{"compound": "LaBi3O4Cl4", "space_group": "Amm2", "method": "HSE06 hybrid DFT", "theoretical least direct gap [eV]": 3.70, "theoretical band gap with spin-orbit coupling [eV]": 3.22, "theoretical least direct gap with spin-orbit coupling [eV]": 3.27}
{"compound": "Br8Na2NpPb", "space_group": "P2/m, #10", "method": "r²SCAN+U", "magnetisation [T]": 0.084}